r²SCAN gives Ag2ZnCl4 in I-42m a second-order elastic constant C13 of 13.09 GPa, a second-order elastic constant C33 of 15.39 GPa, a second-order elastic constant C44 of 4.07 GPa, a Voigt-Reuss-Hill Poisson ratio ν_VRH of 0.431, a longitudinal wave velocity of the polycrystalline aggregate of 2.012 km/s and a shear sound speed (polycrystalline) of 0.699 km/s.

GGA-PBEsol predicts that AgCu2GaO4 in I-42m has a second-order elastic constant C13 of 109.8 GPa, a second-order elastic constant C33 of 98.70 GPa, a second-order elastic constant C44 of 18.13 GPa, a largest on-site spin moment of 0.579 μ_B, a Voigt-Reuss-Hill Poisson ratio ν_VRH of 0.399 and a longitudinal wave velocity of the polycrystalline aggregate of 4.865 km/s.

GGA-PBEsol predicts that CrPd4 in I4/m (remark: not the ground state) has a second-order elastic constant C13 of 163.2 GPa, a second-order elastic constant C33 of 230.9 GPa, a second-order elastic constant C44 of 88.59 GPa, a largest on-site spin moment of 2.874 μ_B, a Voigt-Reuss-Hill Poisson ratio ν_VRH of 0.349 and a longitudinal wave velocity of the polycrystalline aggregate of 4.939 km/s.

GGA-PBEsol gives La2NiAg in P4/mmm a second-order elastic constant C13 of 54.12 GPa, a second-order elastic constant C33 of 72.57 GPa, a second-order elastic constant C44 of 12.25 GPa, a direction-averaged ωp of 4.847 eV, a bare in-plane plasma frequency ωp,ab of 4.941 eV and an unscreened plasma frequency along c of 4.652 eV.

GGA-PBEsol gives ZnAlPS in R3m a second-order elastic constant C13 of 45.94 GPa, a second-order elastic constant C33 of 156.3 GPa, a second-order elastic constant C44 of 35.76 GPa, a Voigt-Reuss-Hill Poisson ratio ν_VRH of 0.287, a longitudinal wave velocity of the polycrystalline aggregate of 6.455 km/s and a shear sound speed (polycrystalline) of 3.528 km/s.

GGA-PBEsol predicts that YGaO2S in P4mm has a second-order elastic constant C13 of 57.87 GPa, a second-order elastic constant C33 of 179.7 GPa, a second-order elastic constant C44 of 40.43 GPa, a Voigt-Reuss-Hill Poisson ratio ν_VRH of 0.288, a longitudinal wave velocity of the polycrystalline aggregate of 6.232 km/s and a shear sound speed (polycrystalline) of 3.402 km/s.

GGA-PBEsol gives Sc2PbZrO6 in R3 a second-order elastic constant C13 of 94.01 GPa, a second-order elastic constant C33 of 195.9 GPa, a second-order elastic constant C44 of 57.54 GPa, a Voigt-Reuss-Hill Poisson ratio ν_VRH of 0.319, a longitudinal wave velocity of the polycrystalline aggregate of 6.114 km/s and a shear sound speed (polycrystalline) of 3.152 km/s.

r²SCAN gives LuRhH6 in R-3m a second-order elastic constant C13 of 48.09 GPa, a second-order elastic constant C33 of 153.2 GPa, a second-order elastic constant C44 of 33.07 GPa, a Voigt-Reuss-Hill Poisson ratio ν_VRH of 0.269, a longitudinal wave velocity of the polycrystalline aggregate of 4.455 km/s and a shear sound speed (polycrystalline) of 2.506 km/s.

GGA-PBEsol predicts that SrCa2Zn in P4mm has a second-order elastic constant C13 of 14.38 GPa, a second-order elastic constant C33 of 34.45 GPa, a second-order elastic constant C44 of 14.89 GPa, a direction-averaged ωp of 3.420 eV, a bare in-plane plasma frequency ωp,ab of 3.358 eV and an unscreened plasma frequency along c of 3.541 eV.

GGA-PBEsol predicts that CaHgI2 in R-3m has a second-order elastic constant C13 of 3.99 GPa, a second-order elastic constant C33 of 10.33 GPa, a second-order elastic constant C44 of 3.68 GPa, a Voigt-Reuss-Hill Poisson ratio ν_VRH of 0.243, a longitudinal wave velocity of the polycrystalline aggregate of 1.706 km/s and a shear sound speed (polycrystalline) of 0.993 km/s.

GGA-PBEsol predicts that Co3Ag2Cu3 in P3m1 has a second-order elastic constant C13 of 97.69 GPa, a second-order elastic constant C33 of 271.9 GPa, a second-order elastic constant C44 of 40.90 GPa, a largest on-site spin moment of 1.698 μ_B, a Voigt-Reuss-Hill Poisson ratio ν_VRH of 0.342 and a longitudinal wave velocity of the polycrystalline aggregate of 5.027 km/s.

GGA-PBEsol predicts that MnRh4 in I4/m (remark: not the ground state) has a second-order elastic constant C13 of 180.9 GPa, a second-order elastic constant C33 of 355.5 GPa, a second-order elastic constant C44 of 183.6 GPa, a largest on-site spin moment of 2.966 μ_B, a Voigt-Reuss-Hill Poisson ratio ν_VRH of 0.257 and a longitudinal wave velocity of the polycrystalline aggregate of 6.093 km/s.

r²SCAN gives NaLiSn2I6 in R3 a second-order elastic constant C13 of 6.90 GPa, a second-order elastic constant C33 of 17.55 GPa, a second-order elastic constant C44 of 6.51 GPa, a Voigt-Reuss-Hill Poisson ratio ν_VRH of 0.285, a longitudinal wave velocity of the polycrystalline aggregate of 1.967 km/s and a shear sound speed (polycrystalline) of 1.079 km/s.

GGA-PBEsol gives GaAu2Sb in R-3m a second-order elastic constant C13 of 90.92 GPa, a second-order elastic constant C33 of 95.69 GPa, a second-order elastic constant C44 of 37.46 GPa, a Voigt-Reuss-Hill Poisson ratio ν_VRH of 0.406, a longitudinal wave velocity of the polycrystalline aggregate of 3.227 km/s and a shear sound speed (polycrystalline) of 1.286 km/s.

GGA-PBEsol predicts that MgLu2TiO6 in R-3 has a second-order elastic constant C13 of 47.27 GPa, a second-order elastic constant C33 of 175.7 GPa, a second-order elastic constant C44 of 66.85 GPa, a Voigt-Reuss-Hill Poisson ratio ν_VRH of 0.244, a longitudinal wave velocity of the polycrystalline aggregate of 5.456 km/s and a shear sound speed (polycrystalline) of 3.175 km/s.

optB88-vdW gives Sn3SeS5 in R3 a second-order elastic constant C13 of 17.50 GPa, a second-order elastic constant C33 of 31.06 GPa, a second-order elastic constant C44 of 10.92 GPa and a Voigt-Reuss-Hill Poisson ratio ν_VRH of 0.255.

PBEsol+D4 predicts that CsNaH2 in R3m has a second-order elastic constant C13 of 3.70 GPa, a second-order elastic constant C33 of 44.56 GPa, a second-order elastic constant C44 of 7.98 GPa, a Voigt-Reuss-Hill Poisson ratio ν_VRH of 0.267, a longitudinal wave velocity of the polycrystalline aggregate of 2.816 km/s and a shear sound speed (polycrystalline) of 1.587 km/s.

GGA-PBEsol gives VRh2Ir in P4/mmm a second-order elastic constant C13 of 208.9 GPa, a second-order elastic constant C33 of 516.3 GPa, a second-order elastic constant C44 of 242.3 GPa, a direction-averaged ωp of 5.549 eV, a bare in-plane plasma frequency ωp,ab of 5.458 eV and an unscreened plasma frequency along c of 5.729 eV.

rVV10 gives LaTiO in P4/nmm a second-order elastic constant C13 of 63.26 GPa, a second-order elastic constant C33 of 166.7 GPa, a second-order elastic constant C44 of 47.21 GPa, a largest on-site spin moment of 0.405 μ_B, a Voigt-Reuss-Hill Poisson ratio ν_VRH of 0.300 and a longitudinal wave velocity of the polycrystalline aggregate of 5.252 km/s.

HSE06+D3(BJ) gives ZrSn2S5Se in P3m1 a second-order elastic constant C13 of 14.34 GPa, a second-order elastic constant C33 of 44.46 GPa, a second-order elastic constant C44 of 13.68 GPa and a Voigt-Reuss-Hill Poisson ratio ν_VRH of 0.233.

GGA-PBEsol gives InGa5P6 in P3m1 a second-order elastic constant C13 of 36.52 GPa, a second-order elastic constant C33 of 179.4 GPa, a second-order elastic constant C44 of 38.19 GPa, a Voigt-Reuss-Hill Poisson ratio ν_VRH of 0.254, a HV (empirical estimate) of 7.127 GPa and a longitudinal wave velocity of the polycrystalline aggregate of 5.779 km/s.

GGA-PBEsol gives LaAuSb in P3m1 a second-order elastic constant C13 of 48.60 GPa, a second-order elastic constant C33 of 83.26 GPa, a second-order elastic constant C44 of 47.90 GPa, a direction-averaged ωp of 3.352 eV, a bare in-plane plasma frequency ωp,ab of 3.151 eV and an unscreened plasma frequency along c of 3.721 eV.

GGA-PBEsol gives AuAlSe2 in P42/m a second-order elastic constant C13 of 7.68 GPa, a second-order elastic constant C33 of 57.58 GPa, a second-order elastic constant C44 of 4.69 GPa, a Voigt-Reuss-Hill Poisson ratio ν_VRH of 0.293, a longitudinal wave velocity of the polycrystalline aggregate of 2.030 km/s and a shear sound speed (polycrystalline) of 1.098 km/s.

GGA-PBEsol gives PdFe8 in I4/mmm a second-order elastic constant C13 of 142.3 GPa, a second-order elastic constant C33 of 205.9 GPa, a second-order elastic constant C44 of 105.0 GPa, a largest on-site spin moment of 2.571 μ_B, a Voigt-Reuss-Hill Poisson ratio ν_VRH of 0.311 and a longitudinal wave velocity of the polycrystalline aggregate of 5.495 km/s.